Calculated properties

r2SCAN on r2SCAN+rVV10 geometries gives reacted SOCl2 (split into OS (on Ta) and 2 × Cl (on Ta)) on distorted, bare (100) slab of cubic TaN (areal coverage of 0.65 per square nanometer) (remark: the thin slab distorts; the surface is metastable, as it has a lower form; other products may be lower) a Φ_(surface+adsorbate) of 4.53 eV.
r2SCAN on r2SCAN+rVV10 geometries predicts that intact adsorbed tBuNH2 on bare (111)-oriented copper surface (areal coverage of 1.14 per square nanometer) has a Φ_(surface+adsorbate) of 3.53 eV.
r2SCAN on r2SCAN+rVV10 geometries gives intact adsorbed Ti(NMe2)4 on bare (110)-oriented tungsten surface (areal coverage of 0.88 per square nanometer) (remark: at best metastable, as a reacted form is lower) a Φ_(surface+adsorbate) of 3.21 eV.
r2SCAN on r2SCAN+rVV10 geometries predicts that the adsorbed product of the step NMe2* → MeN=CH2* + H* (earlier: NMe2 is adsorbed alone) on bare (111)-oriented rhodium surface (areal coverage of 1.01 per square nanometer) (remark: the product may have lower forms) has a Φ_(surface+adsorbate) of 4.48 eV.
r2SCAN on r2SCAN+rVV10 geometries predicts that the adsorbed product of the step W(CO)6 → W(CO)5* + CO* on bare (100) face of TiN (areal coverage of 0.86 per square nanometer) (remark: the program warned about the relaxation's electronic state; the product may have lower forms) has a Φ_(surface+adsorbate) of 4.57 eV.
r2SCAN on r2SCAN+rVV10 geometries gives intact adsorbed RuO4 on bare (111)-oriented platinum surface (areal coverage of 0.94 per square nanometer) a Φ_(surface+adsorbate) of 6.10 eV.
r2SCAN on r2SCAN+rVV10 geometries predicts that intact adsorbed Co(CO)3(NO) on bare (0001)-oriented ruthenium surface (areal coverage of 0.99 per square nanometer) (remark: partly dissociated, with a bond stretched by over 18%) has a Φ_(surface+adsorbate) of 5.50 eV.